Calculations on WMo2N (tungsten molybdenum nitride) (No. 63) with r²SCAN yield a density of 12.47 g cm⁻³, an energy above the lowest-energy combination of other phases of 62 meV/atom, a cohesion energy of 6.22 eV per atom and a density of states at the Fermi level of 0.54 per eV per atom.
Calculations on AgSn2Bi3 (P4bm) with r2SCAN+rVV10 yield a density of 9.37 g cm⁻³, an energy above the lowest-energy combination of other phases of 102 meV/atom, a cohesion energy of 2.85 eV per atom and a density of states at the Fermi level of 0.46 per eV per atom.
With r2SCAN+rVV10, we obtain for BiSe2 (bismuth selenide) (No. 12) a density of 6.75 g cm⁻³, an energy above the lowest-energy combination of other phases of 40 meV/atom and a cohesion energy of 2.98 eV per atom.
With r²SCAN, we obtain for AlBO3 (No. 119) a density of 3.88 g cm⁻³, an energy above the lowest-energy combination of other phases of 192 meV/atom and a cohesion energy of 6.43 eV per atom.
Calculations on Y2MgPdO5 (yttrium magnesium palladium oxide) (No. 4) with r²SCAN yield a density of 5.37 g cm⁻³, an energy above the lowest-energy combination of other phases of 92 meV/atom and a cohesion energy of 5.99 eV per atom.
With r²SCAN, we obtain for intermetallic YNbCo (No. 166) a density of 6.02 g cm⁻³, an energy above the lowest-energy combination of other phases of 253 meV/atom, a cohesion energy of 4.93 eV per atom and a density of states at the Fermi level of 0.76 per eV per atom.
Calculations on Y2AlGe2 (yttrium aluminum germanide) (No. 71) with r²SCAN yield a density of 5.45 g cm⁻³, an energy above the lowest-energy combination of other phases of 5 meV/atom, a cohesion energy of 4.74 eV per atom and a density of states at the Fermi level of 0.51 per eV per atom.
Calculations on Y2TiN2 (Cmm2) with r²SCAN yield a density of 5.41 g cm⁻³, an energy above the lowest-energy combination of other phases of 30 meV/atom, a cohesion energy of 6.08 eV per atom and a density of states at the Fermi level of 0.29 per eV per atom.